Within rev-vdW-DF2//r2SCAN+rVV10, the reaction O-H* + InMe3 → O-InMe2* + CH4 (first ligand exchange) on hydroxylated α-Al2O3(0001), with 5.1 terminal OH and 5.1 bridging OH per nm² (1.37 nm² cell) (remark: r2SCAN+rVV10 missed its lab check on barriers; includes a rearrangement after desorption) is found to have a largest energy rise from any state to any later state along the reaction coordinate, including product desorption of 0.46 eV.
A Ga atom (bonded to 4 O; 3.92 Å from the defect) at interstitial H (charge -1; as H on metal; nearest metals In at 1.7 Å, In at 2.3 Å, Ga at 3.0 Å, In at 3.1 Å and Ga at 3.1 Å) in In-Ga-O in the amorphous phase (In:Ga at. ratio 1:2) was studied in HSE06 on r2SCAN geometries (remark: such values missed their lab check; a learned potential made the glass; usually not the lowest form at this charge; the sign means little, as η is near 1), where its ⁷¹Ga NMR quadrupolar coupling parameter C_Q equals 18.5 MHz.
Within r2SCAN+rVV10, a shorted capacitor of wurtzite Al0.86B0.14N (0001) between N-ended NbN(111) electrodes (8 cation planes thick, ordered alloy with zigzag chains of the rarer cation, rock-salt NbN strained to fit the film, single domain) (remark: not checked against measurements) is found to have a principal strain ε_min of the electrode constrained to the film lattice (negative if compressive) of -2.7 % and a first principal strain ε_1 of the electrode lattice-matched to the film (tension positive) of -2.4 %.
Within r2SCAN, V_N defect in the interface region of HfO2 on GaN(0001) (6.2 Å into the GaN from interface 2, the N face, (000-1), of GaN against HfO2, total charge +2, reaction: H in the N vacancy → the vacancy + H on a nearby anion) (remark: one path at one site in one model; an end point may not be fully relaxed; a higher saddle may be missing; not checked against measurements) is found to have a forward reaction barrier of 2.20 eV.
the gas-phase ion-pair formation e⁻ + Se(NEt2)(OH) → Se(NEt2)⁺ + OH⁻ + e⁻ was studied in ωB97M-V//ωB97X-D3(BJ) (remark: not checked against measurements), where its 0 K thermochemical limit for the reaction equals 8.37 eV.
Interstitial Zn in C [Fd-3m] was studied in G0W0@r2SCAN + r2SCAN relaxation energies (remark: a lower state may be missing; not converged with the cell's size; a charge may not be stable; the host's gap may be too narrow; not checked against measurements), where its (-/2-) charge transition level above the VBM equals 5.34 eV.
an adsorbed Mn monomer on TiN(111) precovered with one monolayer of O in the positions of the next N atoms (not reacted with the substrate) was studied in RPBE (remark: the same calculation in r2SCAN+rVV10 missed its lab check; an idealized termination), where its binding energy relative to the free atom (positive = bound) equals 2.08 eV.
Within r2SCAN on HSE06 geometries, an interstitial Rh atom in 4H-SiC [P63mc] (4H polytype, charge 0, spin 1/2, about C1 symmetry, nucleus: C with 4 Si at 1.86 to 1.89 Å, 2.74 Å from the atom with the most spin) is found to have a spin density integrated over the atom's Voronoi cell of 0.025 electrons.
Within harmonic transition-state theory on RPBE//rev-vdW-DF2, the SiH2I2* → SiHI2* + H* step on Si-terminated NiSi2(111) at a CO precoverage of 7.8 nm⁻² (in-plane cell area 1.15 nm²) (remark: the surface itself rearranges; the layer rearranges into a lower form than its reference; the layer has a lower arrangement that the search missed; counts from the reactant's rearranged layer; the top may be too high, as its layer is in a higher form than the reactant's; the layer is metastable; the reactant is unbound in this method, so this means little) is found to have a log10 of the forward rate constant in s⁻¹ at 200 °C of 1.5, a log10 of the forward rate constant in s⁻¹ at 300 °C of 3.4 and a log10 of the forward rate constant in s⁻¹ at 400 °C of 4.7.
Within PBEsol on rescaled r2SCAN geometries, an extra C atom in amorphous MoN (mean over cells, without zero-point energy) (remark: not checked against measurements; a most stable site has a host atom moved to another place, and a lower one may have been missed; the glass itself settled at a saddle, which makes this unsure; leaves out a cell with no converged saddle; for H in metallic glasses such barriers are mostly above the measured ones; a learned potential made the glass) is found to have an activation energy for diffusion of 3.05 eV.
Within HSE06 on r2SCAN geometries, a Zn atom (bonded to 4 O; 3.93 Å from the defect) at an O vacancy holding one H (charge +1; as H on metal; the missing O was bonded to 1 Ga and 2 Zn; nearest metals Zn at 1.6 Å, Zn at 1.9 Å, Ga at 2.8 Å, Ga at 3.2 Å and Ga at 3.4 Å) in Ga-Zn-O in the amorphous phase (Ga:Zn at. ratio 1:1) (remark: such values missed their lab check; a learned potential made the glass; includes a lasting rearrangement of the glass) is found to have an electric quadrupole interaction constant C_Q(⁶⁷Zn) of 24.7 MHz.
Within LAK on r2SCAN geometries, an In atom (bonded to 4 O at 2.07 to 2.14 Å) in amorphous In-Zn oxide (In:Zn = 2:1) (defect-free, quenched sample 6) (remark: such values missed their lab check, which had only other elements; a learned potential made the glass) is found to have a ¹¹⁵In quadrupolar coupling constant C_Q of 171 MHz.
Within RPBE on r2SCAN geometries, interstitial Cr in TaC [Fm-3m] (remark: not checked against measurements) is found to have a solution energy of Cr relative to bulk Cr of 6.95 eV.
Within rev-vdW-DF2, the reaction CH* → C* + H* on Si-terminated tetragonal WSi2(112) precovered with 4.8 Cl per nm² (1.24 nm² cell) (remark: this method missed its lab check on clean surfaces' barriers; the surface itself rearranges) is found to have an activation energy (E_a) relative to the adsorbed reactant state of 1.83 eV, an activation energy of the reverse reaction from the separately adsorbed products of 0.62 eV and a difference in gas-referenced transition-state energy between the covered and clean surfaces (covered − clean) of 0.01 eV.
An O atom (of a hydroxyl; neighbours In at 2.18 Å (which has 5 O), In at 2.26 Å (6 O), In at 2.26 Å (6 O); H at 1.032 Å; 1.03 Å from the defect) at interstitial H (charge +1; as a hydroxyl; nearest metals In at 2.4 Å, Zn at 2.5 Å, In at 2.6 Å, In at 2.7 Å and In at 3.0 Å) in non-crystalline In–Ga–Zn oxide with [In]:[Ga]:[Zn] = 5:1:6 (1 eV broadening, energies calibrated against the measured ZnO peak) was studied in r2SCAN with half a core hole (remark: not checked against measurements; a learned potential made the glass), where its peak absorption cross section at the oxygen K edge (1st peak out of 3) equals 0.57 Mb, its O K-edge XAS peak cross-section (peak 2 of 3) equals 0.62 Mb and its O K-edge NEXAFS cross section at the 3rd of 3 maxima equals 1.29 Mb.
Phosphorus trapped by the silicon vacancy in Ni2Si [Pnma] (phosphorus with 9 Ni in its first coordination shell) was studied in r2SCAN, where its minimum P-Ni distance equals 2.21 angstrom and its P–vacancy distance (vacancy on the nearest ideal Si site) equals 0.09 angstrom.
The band of the bend of OH bonded to Si (mixed with the Si-O stretch of OH bonded to Si; the higher in wavenumber of 2 such; one mode per cell) at the reacting site before the step O-HfCl3* + NH3 → O-HfCl2(NH2)* + HCl (earlier: HfCl4 binds at O-H and loses Cl as HCl) on α-cristobalite SiO2(101) with 4.9 single silanols per nm² (1.6 nm² cell) was studied in PBEsol (remark: such values missed their lab check in r2SCAN+rVV10), where its harmonic vibrational frequency equals 908 1/cm.
Within RPBE//rev-vdW-DF2, NO adsorbed on Ru(0001) precovered with 1.9 chd per nm² (1.59 nm² cell, chd: 1,3-cyclohexadiene) (remark: the same calculation in rev-vdW-DF2 missed its lab check on clean surfaces; the clean surface's cell may differ in width) is found to have a change in E_ads with respect to the pristine surface (positive = less strongly bound) of 0.01 eV.
A S-on-O substitution in HfZrO4 [Pc] (polar orthorhombic phase, Hf and Zr in alternate (001) planes, charge -1, spin 1/2, on the O site with 1 Hf and 2 Zr at a mean 2.11 Å, about C1 symmetry, nucleus: O with 2 Zr at 2.01 to 2.28 Å and 1 Hf at 2.07 Å, 2.28 Å from the atom with the most spin) was studied in r2SCAN on HSE06 geometries, where its C_Q(¹⁷O) equals 2.09 MHz and its spin density integrated over the atom's Voronoi cell equals 0.044 electrons.
Within HSE06 on r2SCAN geometries, an O atom (bonded to 1 Ga and 2 Zn; 3.65 Å from the defect) at an O vacancy holding two H (charge +2; as one H on metal and a hydroxyl; the missing O was bonded to 2 Ga and 1 Zn; nearest metals Ga at 1.7 Å, Zn at 2.0 Å, Ga at 2.9 Å, Zn at 3.0 Å and Ga at 3.3 Å) in Ga-Zn-O in the amorphous phase (Ga:Zn at. ratio 1:5) (remark: such values missed their lab check; a learned potential made the glass) is found to have an electric quadrupole coupling constant C_Q of the O-17 nucleus of 4.83 MHz.
Within RPBE on r2SCAN geometries, substitutional B on the Ni site in amorphous Ni60Nb40 (averaged over sites) (remark: not checked against measurements; a learned potential made the glass; only 2 sites gave a value; sites were chosen for an easy hop of the host's atom) is found to have a migration barrier into a neighboring Ni vacancy of 0.47 eV.
the gas-phase reaction NiF2 + SiH4 → NiHF + SiH3F was studied in transition-state theory on CCSD(T)//PBE0-D3(BJ) (remark: not checked against measurements; the program warned about an electronic state; oxidative addition wasn't searched), where its log10(k′/s⁻¹), with k′ the pseudo-first-order rate constant at 100 Pa co-reactant and 200 °C equals 2.9, its log10(k′/s⁻¹), with k′ the pseudo-first-order rate constant at 100 Pa co-reactant and 300 °C equals 3.0 and its log10(k′/s⁻¹), with k′ the pseudo-first-order rate constant at 100 Pa co-reactant and 400 °C equals 3.2.
A Cl atom (bonded to Hf, and to Hf of the surface) of intact adsorbed HfCl4 on amorphous HfO2 with 6.7 F per nm² (coverage 0.84 per nm²) was studied in r2SCAN+rVV10 (remark: one small patch, and a learned potential made the glass; the surface is metastable, as it has a lower form; a bond of the surface opens), where its Cl–Hf bond length equals 2.55 angstrom, its adsorbate–surface Cl–Hf bond length equals 2.67 angstrom and its Δz above the uppermost heavy atom of the adsorbate-free surface equals -0.7 angstrom.
A Cu-on-Zn substitution next to a Na-on-Zn substitution in zincite (ZnO) (charge 0, spin 1, about Cs symmetry, nucleus: Cu with 4 O at 1.84 to 1.93 Å, part of the defect and with the most spin) was studied in r2SCAN on HSE06 geometries, where its spin density integrated over the atom's Voronoi cell equals 0.899 electrons.
Within r2SCAN, O at an interstitial site in amorphous Ga-Zn oxide (Ga:Zn = 1:2 at. ratio) (where the defect of charge 0 is a peroxide species, first O coordinated to Ga at 1.89 Å and Zn at 1.98 Å, second to Zn at 1.96 and 1.98 Å) (remark: a learned potential made the glass; not checked against measurements, and a related check on crystals missed; the RPA puts such levels lower in energy; one site in one model; includes a lasting rearrangement of the glass) is found to have a (0/2-) charge transition level below the CBM of 1.31 eV.
The reaction Si-H* + SiH(NMe2)3 → Si-SiH(NMe2)2* + HNMe2 (ligand exchange on a hydrogen-ended surface) on H-terminated Si(111) (one H per surface Si atom) (in-plane supercell area of 1.15 nm²) was studied in r2SCAN+rVV10, where its length of the new Si-Si bond in the product equals 2.36 Å.
A La-on-Zr substitution next to an Y-on-Zr substitution in monoclinic ZrO2 (charge -1, spin 1/2, about C1 symmetry, nucleus: Zr with 7 O at 2.05 to 2.25 Å, 3.07 Å from the atom with the most spin) was studied in HSE06 (remark: this charge is never the stable one; the isotropic part lacks core polarization), where its ⁹¹Zr anisotropic hyperfine coupling constant b (A∥ = a + 2b) equals 0.21 MHz.
interstitial H in amorphous In-Sn-Zn oxide (In:Sn:Zn = 4:1:1) (150-atom sample no. 4, Fermi level at the conduction band minimum, against ½H2) was studied in HSE06 (remark: a learned potential made the glass; the activation energy is too high, to judge by measurements on In-Ga-Zn oxides), where its formation energy of the most stable site plus percolation barrier for migration, charge +1 equals -0.19 eV.
gaseous ZrCl2Br2 (name: dibromodichlorozirconium) was studied in binary-encounter-Bethe (BEB) theory on G0W0 levels//ωB97X-D3(BJ) (remark: not checked against measurements), where its σ_ion (total, electron impact, 100 eV) equals 18.0 Å², its σ_ion (total, electron impact, 200 eV) equals 13.7 Å², its σ_ion (total, electron impact, 500 eV) equals 7.79 Å² and its σ_ion (total, electron impact, 1000 eV) equals 4.66 Å².
Within r2SCAN, an O atom (bonded to 2 Ga and 2 Zn; 3.65 Å from the defect) at an O vacancy holding one H (charge +1; as H on metal; the missing O was bonded to 1 In, 1 Ga and 1 Zn; nearest metals Ga at 1.8 Å, Zn at 2.3 Å, In at 2.6 Å, Ga at 3.2 Å and Zn at 3.3 Å) in non-crystalline In–Ga–Zn oxide with [In]:[Ga]:[Zn] = 1:2:1 (remark: not checked against measurements; a learned potential made the glass; without the cell's charged background, about 0.2 eV higher per unit of positive charge; with the core hole its sign may differ) is found to have an O 1s XPS binding energy shift (initial-state approximation) referenced to the mean of all O sites in the defect-free film of 0.23 eV and an initial-state ΔBE(O 1s) vs. the same atom without the defect of -0.33 eV.
interstitial N at the (112)[1-10] symmetric tilt grain boundary in θ-CuAl2 (1.21 solute atoms per nm²) was studied in LAK + Landauer transport (remark: the same calculation in r2SCAN missed its lab check on pure metals' clean boundaries; may include another fault beside the boundary; a lower structure may exist; may not be converged), where its increase in resistance-area product over the clean boundary equals 0.162 fΩ m², its specific resistance (resistance × area) equals 0.774 fΩ m², its electron reflection coefficient R (mean) equals 43.0 % and its Landauer conductance per unit cross-sectional area equals 0.5554 ×10¹⁵ S/m².
Within r2SCAN ΔSCF on r2SCAN+rVV10 geometries, a surface Al atom (bonded to 3 N, and to O of the adsorbate; level with the adsorbate-free surface's top heavy atom; Al-N 1.87 to 1.90 Å, Al-adsorbate O 1.88 Å; one of 3 alike) beside intact adsorbed Mo(CO)6 on clean (10-10) surface of AlN (surface coverage 1.08 nm⁻²) (remark: its lab check passed, but had no case like this; a bond of the surface opens) is found to have an Al 2p3/2 binding energy shift relative to the substrate peak of 1.33 eV, an Al 2p3/2 BE shift from the substrate line (initial-state part only) of 1.18 eV and a ΔBE_final(Al 2p3/2) vs. substrate peak of 0.15 eV.